Computed values

formula	case	functional	remark	result
the aqueous cleavage of the Hf-O bond of Hf(OH)3-OTi(OH)3 (a cluster model of doped or mixed HfO2) by H2O2 (keeping its O-O bond)	3 further explicit waters, etchant at 1 mol/L, an alternative to the lowest path found, a path on which the metal first binds the new group	LC-ωPBE-D3(BJ)/SMD//B3LYP-D4	this method missed its lab check; the metal has fewer neighbors than in many solids, so may react far more easily than its film; the metal may hold too few waters; ωB97M-V's barriers on metals are below measured ones; forms with a further bridge, which can be much lower, were left out	Δ‡G at 25 °C (greatest increase from the reactants or any preceding local minimum) 72.1 kJ/mol
the aqueous cleavage of the Si-Ge bond of Si(GeH3)(OH)2-GeH3 (a cluster model of SiGe) by HF with acetic acid	3 further explicit waters, etchant at 1 mol/L, its parts already together, associative path	ωB97M-V/SMD//B3LYP-D4	this method missed its lab check; ωB97M-V's barriers for Ge and SiGe are far above those from measured etch rates	Δ‡G at 25 °C (greatest increase from the reactants or any preceding local minimum) 52.1 kJ/mol; per-bond log10 TST rate (rate in s⁻¹) for 1 M preassociated etchant at T = 25 °C 3.7
oxidation of the Si–Ge linkage in the SiGe model compound SiH(SiH3)2–GeH3 with AcOOH in H2O	concerted oxidation with 3 additional explicit waters, etchant concentration 1 mol L⁻¹	LC-ωPBE-D3(BJ)/SMD//B3LYP-D4	this method missed its lab check; ωB97M-V's barriers for Ge and SiGe are far above those from measured etch rates	Δ‡G at 25 °C (greatest increase from the reactants or any preceding local minimum) 145.7 kJ/mol; log10 of the Eyring rate constant per bond (s⁻¹) at 25 °C and 1 M etchant -12.7
aqueous-phase Si–F bond scission in Si(OH)2F-F by water (aided by HF)	explicit solvation by 3 further H2O, 1 mol dm⁻³ etchant, by an associative mechanism	PBE0-D3(BJ)/SMD//B3LYP-D4	this method missed its lab check	Δ‡G at 25 °C (greatest increase from the reactants or any preceding local minimum) 57.2 kJ/mol; log10 of the Eyring rate constant per bond (s⁻¹) at 25 °C and 1 M etchant 2.8